Simulation summary

Zn5Mn4O9 (Cmc2_1), partner: Pt(111), face: (1 0 0) / r²SCAN / work of adhesion at the interface with Pt(111) calculated with the r2SCAN functional 1.88 J/m²
zinc oxide / r²SCAN / work of adhesion at the interface with Pt(111) calculated with the r2SCAN functional 1.24 J/m² / interface energy γ_int with the (111) face of platinum from r²SCAN 1.57 J/m² / ratio of work of adhesion to work of cohesion for the interface with Pt(111) (DFT-r2SCAN) 0.36